Calculated properties

Task: estimate the DD-r2SCAN + one-dimensional multiphonon theory with HSE06 coupling result for a nearest-neighbor Si_C–Vac_C pair in 4H-SiC (space group P63mc) (hexagonal and quasi-cubic C sites, net spin 1 μB at charge +1 and 0 μB at charge 0, metastable configuration at charge +1) (remark: from an extrapolated curve; such values missed their lab check badly, and real capture can be far faster).
Answer: direct multiphonon capture cross-section at 300 K (hole capture at charge 0) 6e-18 cm²

Q: What does r2SCAN + one-dimensional multiphonon theory with HSE06 coupling give for a nearest-neighbor In_Hf–H_i pair in monoclinic HfO2 (space group P21/c) (M_tot = 1 μ_B at q = -1, M_tot = 0 μ_B at q = -2, metastable state at q = -2) (remark: one charge is never the lowest (negative U); the pair isn't bound at some charges; one charge would lose its carrier to a band; such values missed their lab check badly, and real capture can be far faster)?
A: The direct multiphonon capture cross-section at 300 K (electron capture at charge -1) is 3.3e-22 cm².

Q: What does DD-r2SCAN + one-dimensional multiphonon theory with HSE06 coupling give for Al_Sn in cassiterite (SnO2) (total spin moment of 1 μB in the 0 charge state and 0 μB in the -1 charge state) (remark: the carrier changes its orbital on the way; other routes probably dominate; such values missed their lab check badly, and real capture can be far faster)?
A: The direct multiphonon capture cross-section at 300 K (electron capture at charge 0) is 1.9e-22 cm².

Q: What does HISS + one-dimensional multiphonon theory with HSE06 coupling give for a nearest-neighbor Zr_Si–Li_i pair in alpha-quartz SiO2 (space group P3221) (total spin moment of 1 μB in the 0 charge state and 0 μB in the -1 charge state) (remark: a lower electronic state was found; one vibration describes it poorly; such values missed their lab check badly, and real capture can be far faster)?
A: The direct multiphonon capture cross-section at 300 K (electron capture at charge 0) is 1.4e-23 cm².

Q: What does DD-r2SCAN + one-dimensional multiphonon theory with HSE06 coupling give for Al on Si's site next to Si on N's site in β-Si3N4 (space group P63/m) (on the N site with 3 Si neighbours at a mean 1.74 Å, net spin 0 μB at charge 0 and 1 μB at charge -1, in a metastable form at charge 0) (remark: a lower electronic state was found; one charge is never the lowest (negative U); the pair isn't bound at some charges; such values missed their lab check badly, and real capture can be far faster)?
A: The direct multiphonon capture cross-section at 300 K (electron capture at charge 0) is 1.6e-23 cm².

Task: estimate the HSE06 + one-dimensional multiphonon theory result for Mg_Sc in C-type Sc2O3 (at the Sc site with 6 O neighbors (average distance 2.12 Å), spin moment 1 μB in the 0 charge state and 0 μB in the -1 charge state, with the 0 charge state in a metastable structure) (remark: the same atoms are lower as another defect; from an extrapolated curve; near or past the s-wave limit, so it only shows fast capture; such values missed their lab check badly, and real capture can be far faster).
Answer: direct multiphonon capture cross-section at 300 K (hole capture at charge -1) 4e-14 cm², direct multiphonon capture cross-section at 150 K (hole capture at charge -1) 5.8e-14 cm², direct multiphonon capture cross-section at 450 K (hole capture at charge -1) 3.5e-14 cm², direct multiphonon capture coefficient at 300 K (hole capture at charge -1) 1.8e-07 cm³/s and activation energy of the capture cross-section near 300 K (hole capture at charge -1) -0.01 eV

Task: estimate the HISS + one-dimensional multiphonon theory with HSE06 coupling result for a nearest-neighbor F_O–Vac_In pair in bixbyite In2O3 (In site with O coordination number 6 and average bond distance 2.19 Å, supercell moment 1 μB for charge +1, 0 μB for charge 0) (remark: one charge is never the lowest (negative U); the host also self-traps holes; such values missed their lab check badly, and real capture can be far faster).
Answer: direct multiphonon capture cross-section at 300 K (hole capture at charge 0) 3e-16 cm²

Q: What does DD-r2SCAN + one-dimensional multiphonon theory with HSE06 coupling give for Ti on Hf's site in HfZrO4 (space group Pc) (net spin 1 μB at charge -1 and 2 μB at charge -2) (remark: from an extrapolated curve; such values missed their lab check badly, and real capture can be far faster)?
A: The direct multiphonon capture cross-section at 300 K (electron capture at charge -1) is 9.6e-17 cm².